[r2SCAN] cubic copper (Fm-3m), F_Cu + O_i defect complex, separated by 2.73 Å, 2 host atoms adjacent to both, 6 Cu around O, 108-site supercell: change in relaxation volume upon pair formation = -0.1 Å3, maximum host-atom displacement = 0.26 Å, F Bader charge = -0.76 e, minimum F-Cu distance = 2.21 Å, off-centre shift of fluorine relative to its lattice site = 0.50 Å, O Bader charge = -1.14 e